Computed values

- clean (100)-oriented MgO surface, surface Mg atom (bonded to 5 O, and to F of the adsorbate; level with the adsorbate-free surface's top heavy atom; one of 4 alike) beside intact adsorbed SiF4, θ = 0.71 nm⁻²: r2SCAN+rVV10 min. Mg-O bond distance 2.00 Å, length of the longest magnesium–oxygen bond 2.25 Å, bond length between surface Mg and adsorbate F 2.19 Å